Calculated properties

With Boltzmann equation in r2SCAN+U, we obtain for AlCrO3 [#148] an off-diagonal share of the phonon thermal conductivity at 300 K in an r2SCAN+U BTE calculation of 1.00 % and a mean relative phonon linewidth at 300 K (BTE, r2SCAN+U) of 0.60 %.

With Boltzmann equation in r2SCAN+U, we obtain for CeVO4F [#12] an off-diagonal share of the phonon thermal conductivity at 300 K in an r2SCAN+U BTE calculation of 30.86 %, a r2SCAN+U Boltzmann-transport phonon thermal conductivity anisotropy factor (highest/lowest direction) at T = 300 K of 1.46, a lattice thermal conductivity along the least conductive direction at 300 K (BTE, r2SCAN+U) of 1.23 W/mK, a mean relative phonon linewidth at 300 K (BTE, r2SCAN+U) of 7.85 % and an average κ_lat (r2SCAN+U, 300 K) of 1.57 W/mK.

Calculations on Cu2NiSiO5 [#12] with Boltzmann equation in r2SCAN+U yield an off-diagonal share of the phonon thermal conductivity at 300 K in an r2SCAN+U BTE calculation of 5.00 % and a mean relative phonon linewidth at 300 K (BTE, r2SCAN+U) of 2.30 %.

Calculations on BaCu2O3 [Cmmm] with Boltzmann equation in r2SCAN+U yield an off-diagonal share of the phonon thermal conductivity at 300 K in an r2SCAN+U BTE calculation of 3.57 % and a mean relative phonon linewidth at 300 K (BTE, r2SCAN+U) of 2.47 %.

Calculations on CaCrP2O7 [#2] with Boltzmann equation in r2SCAN+U yield an off-diagonal share of the phonon thermal conductivity at 300 K in an r2SCAN+U BTE calculation of 22.72 % and a mean relative phonon linewidth at 300 K (BTE, r2SCAN+U) of 3.38 %.

Calculations on VO2(M1) [P21/c] with Boltzmann equation in r2SCAN+U yield an off-diagonal share of the phonon thermal conductivity at 300 K in an r2SCAN+U BTE calculation of 19.00 % and a mean relative phonon linewidth at 300 K (BTE, r2SCAN+U) of 4.30 %.

With Boltzmann equation in r2SCAN+U, we obtain for CaNi2F6 [#162] an off-diagonal share of the phonon thermal conductivity at 300 K in an r2SCAN+U BTE calculation of 4.92 % and a mean fractional phonon linewidth ⟨Γ/ω⟩ at T = 300 K from r²SCAN+U of 1.7 %.

Calculations on Ga4V2O9 [#165] with Boltzmann equation in r2SCAN+U yield an off-diagonal share of the phonon thermal conductivity at 300 K in an r2SCAN+U BTE calculation of 16.78 % and a mean relative phonon linewidth at 300 K (BTE, r2SCAN+U) of 2.94 %.